We ran r²SCAN+SOC on Ga₂Al₂As₂PSb in P2 and found that its atomic volume is 24 Å^3/atom.